Computed values

zinc-blende SiGe (space group F-43m), P on Ge's site, an ordered alloy, charge +1, Td symmetry, atom: the defect's P, with 4 Si as neighbours by r²SCAN => Einstein frequency along the stiffest axis (all other atoms fixed) 321 cm⁻¹, middle principal Einstein frequency of the atom with the rest of the lattice held fixed 321 cm⁻¹, Einstein wavenumber along the softest principal axis (all other atoms fixed) 321 cm⁻¹
zinc-blende InP (space group F-43m), interstitial H next to interstitial H, charge 0, D2d symmetry, atom: one of the defect's two H, with 1 H as neighbours by r²SCAN => Einstein frequency along the stiffest axis (all other atoms fixed) 2969 cm⁻¹, middle principal Einstein frequency of the atom with the rest of the lattice held fixed 647 cm⁻¹, Einstein wavenumber along the softest principal axis (all other atoms fixed) 298 cm⁻¹
β-trisilicon tetranitride, P–Ti complex (P_Si–Ti_Si), charge -2, C1 symmetry, atom: the defect's P, with 3 N as neighbours by r²SCAN => Einstein frequency along the stiffest axis (all other atoms fixed) 548 cm⁻¹, middle principal Einstein frequency of the atom with the rest of the lattice held fixed 477 cm⁻¹, Einstein wavenumber along the softest principal axis (all other atoms fixed) 418 cm⁻¹
BN (space group F-43m), C on B's site next to a vacancy of B, charge +1, Cs symmetry, atom: the defect's C, with 4 N as neighbours by r²SCAN => Einstein frequency along the stiffest axis (all other atoms fixed) 956 cm⁻¹, middle principal Einstein frequency of the atom with the rest of the lattice held fixed 948 cm⁻¹, Einstein wavenumber along the softest principal axis (all other atoms fixed) 879 cm⁻¹
tetragonal strontium titanium oxide (space group I4/mcm), H in an interstitial position (H_i), charge +1, C1 but nearly C2v symmetry, atom: the defect's H, with 1 O, 2 Ti and 2 Sr as neighbours by r²SCAN (remark: the perfect host has unstable modes in r2SCAN) => Einstein frequency along the stiffest axis (all other atoms fixed) 3508 cm⁻¹, middle principal Einstein frequency of the atom with the rest of the lattice held fixed 946 cm⁻¹, Einstein wavenumber along the softest principal axis (all other atoms fixed) 690 cm⁻¹
C (space group Fd-3m), Mg on C's site next to interstitial C, charge -1, C1 but nearly Cs symmetry, atom: the defect's C, with 4 C and 1 Mg as neighbours by r²SCAN => Einstein frequency along the stiffest axis (all other atoms fixed) 1129 cm⁻¹, middle principal Einstein frequency of the atom with the rest of the lattice held fixed 962 cm⁻¹, Einstein wavenumber along the softest principal axis (all other atoms fixed) 918 cm⁻¹
wurtzite aluminium nitride (space group P63mc), B–O complex (B_Al–O_N), charge -1, C1 but nearly Cs symmetry, atom: the defect's O, with 3 Al as neighbours by r²SCAN => Einstein frequency along the stiffest axis (all other atoms fixed) 617 cm⁻¹, middle principal Einstein frequency of the atom with the rest of the lattice held fixed 595 cm⁻¹, Einstein wavenumber along the softest principal axis (all other atoms fixed) 377 cm⁻¹
cubic scandium(III) oxide (space group Ia-3), Mg–H complex (Mg_Sc–H_i), charge 0, C1 symmetry, atom: the defect's H, with 1 O and 1 Mg as neighbours by r²SCAN => Einstein frequency along the stiffest axis (all other atoms fixed) 2733 cm⁻¹, middle principal Einstein frequency of the atom with the rest of the lattice held fixed 1170 cm⁻¹, Einstein wavenumber along the softest principal axis (all other atoms fixed) 924 cm⁻¹